DFT results

Formula	Space group	System	Functional	E_vac − EF [eV]
NbPt2	I4/mmm	(110) surface, 4.8 Å film	HISS	4.82